First-principles data

We ran r²SCAN on a sulfur substitutional on oxygen neighboring interstitial copper (S_O–Cuᵢ) in monoclinic HfO₂ (charge state -1, at the O site coordinated by 3 Hf at 2.04–2.14 Å) (remark: such values missed their lab check, which had only other elements; the frozen core may make Hf's shifts 10 to 20% too large) and found that its Hf 4f XPS binding energy shift from the pristine host (initial-state approximation, one atom 5.0 Å away from the defect center) is -0.41 eV and its Hf 4f XPS binding energy shift from the pristine host (initial-state approximation, one atom 5.2 Å away from the defect center) is -0.42 eV.